When a Mg–vacancy defect pair (Mg(Si)–Vac(C)) in 4H-SiC (P6_3mc) (4H, q = -2, C site (4 × Si at 1.88–1.90 Å) + Si site (4 × C at 1.88–1.89 Å)) is calculated with r2SCAN meta-GGA (remark: the vacancy's electrons may be shared out unevenly), the mean Bader charge per atom for 4 Si atoms lying 3.2 Å from the defect center is 2.74 e and the mean Bader charge per atom for 2 C atoms lying 3.8 Å from the defect center is -2.73 e.